- tetragonal GeIn2Te4 (I-4): PBEsol calculated minimum vertical band gap 1.038 eV
- tetragonal AlKSiO4 (I-4): mBEEF conduction-band effective mass 0.54 m_e
- tetragonal ordered Cs0.5Rb0.5F2 (P4/mmm): HSE06 (remark: doubtful: it includes the strain energy of another functional's geometry) total-energy difference E − E(ordered Cmmm) -0.863 meV atom⁻¹
- hexagonal manganese carbide (Mn2C) (P6_3/mmc), fixed Mn2N cell: PBEsol+DMFT largest persistent d-electron local moment in the paramagnet 0.129 μB, instantaneous d-shell moment (maximum over sites) 1.927 μB, ratio of the quasiparticle effective mass to the band mass 1.337
- orthorhombic Ce-Ni-Al-Sn compound CeNiAlSn3 (Cmcm): PBEsol volumetric mass density 7.621 g/cc, average nearest-neighbor distance 2.680 angstrom, a-axis lattice constant 4.281 angstrom, lattice constant b 17.67 angstrom, unit-cell parameter c 6.706 angstrom, mean radius of the first coordination shell around the tin site 3.008 angstrom
- monoclinic Hg3SbI3 (Pm): HSE06 calculated minimum vertical band gap 0.973 eV, orientationally averaged effective hole mass (harmonic average) 0.141 m_e
- V3FeAl2C2 (P3m1): PBEsol density of states N(E) averaged over approximately E_F ± 0.2 eV 0.537 states/eV per atom, spin polarization P close to the Fermi level -12.72 %, maximum site-projected spin moment 1.391 μB
- trigonal ordered Sn0.25Si0.75 (P3m1): r2SCAN density of states N(E) averaged over approximately E_F ± 0.4 eV 0.091 states/eV per atom
- monoclinic BaGeAs2O8 (C2/m), -0.8% biaxial strain parallel to (001): HSE12 calculated band gap 5.62 eV
- monoclinic yttrium silver selenide (YAgSe2) (C2/m), -3% biaxial strain parallel to (100): r2SCAN distance from Ag to its farthest first-shell neighbor 2.962 angstrom, relative change in the (100) interplanar spacing 2.346 %
- ScMnC2 (P4/nmm): HSE06 (remark: doubtful) lowest Γ-point phonon frequency excluding acoustic modes (imaginary reported as negative) 83.37 1/cm
- monoclinic AlGaBSb3 (Cm), P1 ordering, 57% unlike pairs: PET-OMat-S (machine-learned potential) total-energy difference E − E(ordered Cm) 23.83 meV atom⁻¹
- rhombohedral barium erbium vanadium sulfide (Ba3ErVS6) (R-3c): PBE a-axis lattice constant 12.02 angstrom, unit-cell parameter c 13.50 angstrom
- hexagonal yttrium gold silicide (YAuSi) (P6_3/mmc), fixed YCuSi cell: PBEsol density of states N(E) averaged over approximately E_F ± 0.2 eV 0.387 states/eV per atom, G_VRH 73.60 GPa, VRH Young's modulus 192.8 GPa, elastic stiffness constant C11 338.6 GPa, elastic stiffness constant C12 165.2 GPa, elastic stiffness constant C13 126.9 GPa
- trigonal Zn4Hg2SeTe5 (P3m1): PBEsol elastic stiffness constant C44 17.46 GPa, isotropic Poisson ratio (VRH) 0.323, longitudinal sound speed in the polycrystalline material 3.353 km s⁻¹, polycrystalline shear wave velocity 1.715 km s⁻¹, Debye temperature Θ_D from the average sound velocity 186.2 K
- B1 thallium(I) chloride, -2% biaxial strain parallel to (110): GAM elastic strain energy 3.133 meV atom⁻¹, average of the two in-plane principal stresses (tension taken as positive) -0.591 GPa
- Nb2Co3Cu (R-3m), -2% biaxial strain in the (10-10) plane: r2SCAN unit-cell parameter c 11.23 angstrom, volumetric mass density 9.538 g/cc, average nearest-neighbor distance 2.447 angstrom, shortest Nb–neighbor distance in the first coordination shell 2.690 angstrom, distance from Nb to its farthest first-shell neighbor 2.929 angstrom, relative change in the (10-10) interplanar spacing 1.647 %
- monoclinic Mn2GeCl6 (C2/m), collinear uudd ordering: LDA maximum site-projected spin moment 4.433 μB, ΔE vs. the calculation with initially parallel spins -13.46 meV per Mn atom
- rhombohedral lanthanum manganese iron oxide (La2MnFeO6) (R-3): SCAN net magnetization 0.70 μB/atom
- tetragonal manganese nickel germanide (Mn2NiGe) (P4/mmm): LDA orbital moment m_orb of the most strongly magnetic element 0.024 μB
- tetragonal ZnAg2Ba2O2Se2 (I4/mmm): HSE06 calculated band gap 1.40 eV
- BaSr3Ti4O12 (Amm2): LAK (remark: doubtful) orientationally averaged effective hole mass (harmonic average) 1.204 m_e
- orthorhombic La-Ru-Sn compound La3RuSn (Fmmm): PBEsol cell volume per atom 27.0 Å³ per atom
- WC-type molybdenum monocarbide, +0.75% biaxial strain parallel to (0001): mBEEF density of states N(E) averaged over approximately E_F ± 0.2 eV 0.202 states/eV per atom, mean carrier speed at the Fermi energy 5.870 10⁵ m/s, elastic strain energy 2.700 meV atom⁻¹, average of the two in-plane principal stresses (tension taken as positive) 5.760 GPa
- 1T-hafnium disulfide (P-3m1): BEEF-vdW cell volume per atom 24.2 Å³ per atom
- orthorhombic MnCuCs2I5Cl (Fmm2), uud state: BEEF-vdW net magnetization 0.13 μB/atom
- rhombohedral ordered TiGa0.5Al1.5 (R-3m): PET-MAD-S 1.6 (machine-learned potential) lowest Γ-point phonon frequency excluding acoustic modes (imaginary reported as negative) 85.10 1/cm
- tetragonal Ti-Ta-Cr compound Ti2TaCr (P4/mmm): MACE-MPA-0 (machine-learned potential) lowest Γ-point phonon frequency excluding acoustic modes (imaginary reported as negative) 79.56 1/cm
- trigonal magnesium lanthanum nickel antimonide (MgLaNi2Sb2) (P-3m1): PET-OMat-S (machine-learned potential) (remark: without LO-TO splitting) highest phonon wavenumber at q = 0 (without LO–TO splitting) 245 1/cm
- rhombohedral GeTeF6 (R-3): PBEsol cell volume per atom 19.7 Å³ per atom
- cubic Mn-Cu-Co-Al compound MnCuCoAl (F-43m): r2SCAN enthalpy of formation -0.29 eV/atom
- tetragonal Ta-Cr-Co compound Ta2CrCo (P4/mmm): HSE06 cell volume per atom 14.2 Å³ per atom